Crystal; Symmetry; System; Functional; Largest shift of a host atom [Å]
BaAl4; I4/mmm; neutral aluminum vacancy (V_{Al}) (4-fold site), biaxially strained by +1.5% in the (001) plane, cell of 25 atoms; LDA; 0.142
SnGe; F-43m; neutral tin interstitial (Sn_{i}), 32-atom supercell; GGA-PBEsol; 0.155
monoclinic Ga2S3; Cc; neutral Li interstitial, 30-atom cell; GGA-PBE; 0.191
TaNbC; P3m1; neutral oxygen at an interstitial site (O_{i}), 27-atom supercell; GGA-PBEsol; 0.106
AuSn4; C2/c; neutral nitrogen at an interstitial site (N_{i}), 30-atom supercell; GGA-PBEsol; 0.672
dhcp aluminum; P63/mmc; neutral aluminum interstitial (Al_{i}), 48-atom supercell; GGA-PBE; 1.178
MoN; P63/mmc; neutral C interstitial, 32-atom cell; GGA-PBEsol; 0.835
MoP (molybdenum phosphide); P3m1; neutral molybdenum interstitial (Mo_{i}), 36-atom supercell; GGA-PBEsol; 1.997